{"compound": "Ba8RhIr2", "space_group": "C2/m, monoclinic", "method": "r2SCAN+rVV10", "calculated monolayer energy gap [eV]": 0.00}
{"compound": "MoSe2", "space_group": "P-6m2, hexagonal", "method": "HSE", "calculated monolayer energy gap [eV]": 1.92}
{"compound": "C6H10MnN8O", "space_group": "P-1, triclinic", "method": "HSE", "calculated monolayer energy gap [eV]": 2.83}
{"compound": "CrTeI", "space_group": "Pmmn, orthorhombic", "method": "r2SCAN+rVV10", "calculated monolayer energy gap [eV]": 0.00}
{"compound": "C9H4N2O4Pb", "space_group": "P2_1/c, monoclinic", "method": "HSE", "calculated monolayer energy gap [eV]": 4.35}
{"compound": "SnIrS4", "space_group": "P2/m, monoclinic", "method": "r2SCAN+rVV10", "calculated monolayer energy gap [eV]": 0.00}
{"compound": "Ba8RhPt3", "space_group": "R-3m, rhombohedral", "method": "r2SCAN+rVV10", "calculated monolayer energy gap [eV]": 0.00}
{"compound": "Ag3ZrBr8", "space_group": "R-3m, rhombohedral", "method": "r2SCAN+rVV10", "calculated monolayer energy gap [eV]": 0.00, "calculated single-spin-channel gap of an isolated layer [eV]": 2.26}
{"compound": "BiBr3", "space_group": "C2/m, monoclinic", "method": "r2SCAN+rVV10", "calculated monolayer energy gap [eV]": 3.36, "calculated smallest direct gap of the isolated layer [eV]": 3.49, "calculated single-layer band gap including spin-orbit interaction [eV]": 2.41}
{"compound": "As2SeS2", "space_group": "P2_1/c, monoclinic", "method": "HSE", "calculated monolayer energy gap [eV]": 2.95}
{"compound": "C5H3CuIN3S", "space_group": "P21/c", "method": "HSE", "calculated monolayer energy gap [eV]": 2.51}
{"compound": "FeVSe4", "space_group": "Cm", "method": "r2SCAN+rVV10", "calculated monolayer energy gap [eV]": 0.00}
{"compound": "AgScI4", "space_group": "P2/m, monoclinic", "method": "HSE", "calculated monolayer energy gap [eV]": 1.90}
{"compound": "GaRhCl6", "space_group": "C2, monoclinic", "method": "HSE", "calculated monolayer energy gap [eV]": 3.78}
{"compound": "Cu2Cd3Br8", "space_group": "C2/m, monoclinic", "method": "HSE", "calculated monolayer energy gap [eV]": 3.41}
{"compound": "Nb2RhS6", "space_group": "C2/m, monoclinic", "method": "r2SCAN+rVV10", "calculated monolayer energy gap [eV]": 0.00}
{"compound": "FePd2Se6", "space_group": "C2/m", "method": "HSE", "calculated monolayer energy gap [eV]": 0.68}
{"compound": "Na2Sn(OH)6", "space_group": "R-3, rhombohedral", "method": "HSE", "calculated monolayer energy gap [eV]": 5.66}
{"compound": "Mn3(SeO3)4", "space_group": "P-1", "method": "HSE", "calculated monolayer energy gap [eV]": 2.34}
{"compound": "GeSb2Se4", "space_group": "R-3m, rhombohedral", "method": "HSE", "calculated monolayer energy gap [eV]": 1.00}
{"compound": "YPSe2S2", "space_group": "P-1", "method": "r2SCAN+rVV10", "calculated monolayer energy gap [eV]": 2.04, "calculated smallest direct gap of the isolated layer [eV]": 2.22}
{"compound": "GaGeTe", "space_group": "R-3m, rhombohedral", "method": "HSE", "calculated monolayer energy gap [eV]": 1.66}
{"compound": "Ho2Te5O13", "space_group": "P-1", "method": "HSE", "remark": "4f levels left out", "calculated monolayer energy gap [eV]": 4.34}
{"compound": "Hg(NH2)Cl", "space_group": "Pmma, orthorhombic", "method": "r2SCAN+rVV10", "calculated monolayer energy gap [eV]": 2.81, "calculated single-layer band gap including spin-orbit interaction [eV]": 2.79}